Computed values

Calculations on L21 GeRu<sub>2</sub>Ti with r2SCAN meta-GGA yield an E<sub>form</sub> of -0.76 eV/atom.
With r2SCAN meta-GGA, we obtain for the (131) facet of In<sub>7</sub>La<sub>3</sub>Ni<sub>2</sub> (space group Cmmm) (treated as non-magnetic) an E<sub>surf</sub> of 0.94 J m⁻².
Calculations on KMgP (space group P4/nmm) with r2SCAN meta-GGA yield a volume per atom of 24.9 Å3/atom.
Calculations on Co<sub>5</sub>Fe<sub>2</sub> (space group C2/m) with r2SCAN meta-GGA yield an E<sub>form</sub> of -0.12 eV/atom.
With r2SCAN meta-GGA, we obtain for the (103) facet of O<sub>19</sub>Y<sub>2</sub>Zr<sub>8</sub> (space group P-4m2) an E<sub>surf</sub> of 1.21 J m⁻².
Calculations on AsNiSb (space group Pmn2<sub>1</sub>) with r2SCAN meta-GGA yield a bulk modulus B<sub>0</sub> of 109 GPa.
With r2SCAN meta-GGA, we obtain for Mg<sub>2</sub>N<sub>3</sub>Nb (space group P2<sub>1</sub>/c) a shear elastic modulus of 133 GPa and a Young's modulus of 315 GPa.
Calculations on the (101) facet of Cs<sub>2</sub>S<sub>2</sub> (space group Immm) with r2SCAN meta-GGA yield an E<sub>surf</sub> of 0.17 J m⁻².
Calculations on Mg2Ir12Si7 (space group P-6) with r2SCAN meta-GGA yield a bulk modulus B<sub>0</sub> of 245 GPa.
With r2SCAN meta-GGA, we obtain for FeGaGe (space group Fddd) a shear elastic modulus of 57 GPa and a Young's modulus of 139 GPa.
With G0W0@r2SCAN, before the exciton, we obtain for Ba2YNbO6 (space group Fm-3m) a calculated fundamental gap from G0W0 without electron–hole interaction of 4.95 eV.
With HSE06 hybrid DFT, we obtain for Ga<sub>4</sub>GeSb<sub>2</sub>Se (space group I-4) a calculated direct gap E<sub>g</sub>^dir of 0.82 eV and a calculated band gap in the presence of spin-orbit coupling of 0.65 eV.
Calculations on FeGe<sub>2</sub>Mn<sub>3</sub> (space group Ibam) with r2SCAN meta-GGA yield a net magnetic moment μ of 0.00 μB/atom.
Calculations on the (201) facet of Rh<sub>5</sub>SiV<sub>2</sub> (space group Pbam) with r2SCAN meta-GGA yield an E<sub>surf</sub> of 2.08 J m⁻².
Calculations on Ni<sub>2</sub>Si<sub>2</sub>Y<sub>3</sub> (space group Immm) with r2SCAN meta-GGA yield a bulk modulus B<sub>0</sub> of 95 GPa.
With diffusion Monte Carlo on cohesion (with LDA's fixed nodes), we obtain for Li3BN2 (space group P21/c) a diffusion Monte Carlo cohesive energy of 4.37 eV/atom.
Calculations on IrMn<sub>5</sub> (space group Cmmm) (double counting: fixed, bands: r2scan, kelvin: 600) with r2SCAN+DMFT at 600 K with a fixed double counting yield a magnetic-ion PDOS normalized to the total DOS at the poorer DMFT gap edge (0 when the gap is absent or determined by a wide band) of 0.00 % and a DMFT lasting moment m averaged over the Mn sites of 2.77 μ_B.
With r2SCAN meta-GGA, we obtain for BaF<sub>5</sub>La (space group C2/c) a volume per atom of 16.5 Å3/atom.
Calculations on the (112) facet of GeSbTi (space group P4/nmm) with r2SCAN meta-GGA yield an E<sub>surf</sub> of 1.17 J m⁻².
Calculations on AsBeNaO<sub>4</sub> (space group I-4) with r2SCAN meta-GGA yield a volumetric mass density of 3.37 g/cm3 and an atomization energy per atom of 4.81 eV/atom.
With r2SCAN meta-GGA, we obtain for the (10-10) facet of Ge<sub>3</sub>NdV (space group P6<sub>3</sub>/mmc) a workfunction of 4.21 eV.
With r2SCAN meta-GGA, we obtain for AgHg2AlS4 (space group I-42m) a bulk modulus B<sub>0</sub> of 63 GPa.
Calculations on BiClO<sub>2</sub>Zn (space group P2<sub>1</sub>/m) with r2SCAN meta-GGA yield a bulk modulus B<sub>0</sub> of 41 GPa.
With r2SCAN meta-GGA, we obtain for AlPtTi (space group P6<sub>3</sub>/mmc) a shear elastic modulus of 59 GPa and a Young's modulus of 158 GPa.
With r2SCAN meta-GGA, we obtain for the (110) facet of chalcopyrite AgInS<sub>2</sub> an E<sub>surf</sub> of 0.45 J m⁻².
With r2SCAN+U, we obtain for FeMnNb<sub>4</sub>O<sub>12</sub> (space group P2<sub>1</sub>2<sub>1</sub>2) a calculated bandgap of 2.10 eV.
With r2SCAN meta-GGA, we obtain for LaNiP (space group P6<sub>3</sub>/mmc) an E<sub>form</sub> of -1.26 eV/atom.
With r2SCAN meta-GGA, we obtain for the (0001) facet of CaCl<sub>3</sub>Na (space group R-3) an ionization energy of 7.69 eV.
With r2SCAN meta-GGA, we obtain for FeBi2 (space group I4/mcm) a largest site-resolved magnetic moment of 3.00 μ_B, a volume magnetization μ<sub>0M</sub> of 0.00 T, an absolute value of the spin polarization at E<sub>F</sub> of 0.00 % and an energy of the lowest non-ferromagnetic order relative to the ferromagnetic state of -24 meV per magnetic atom.
Calculations on Fe<sub>8</sub>Mn (space group I4/mmm) with r2SCAN meta-GGA yield a net magnetic moment μ of 1.88 μB/atom.
Calculations on Mn4O(PO4)2 (space group P21/c) with r2SCAN+U yield a volumetric mass density of 3.97 g/cm3 and an energy relative to the most stable decomposition products of -1 meV/atom.
Calculations on KLiCdO2 (space group C2/m) with r2SCAN meta-GGA yield an E<sub>form</sub> of -1.49 eV/atom.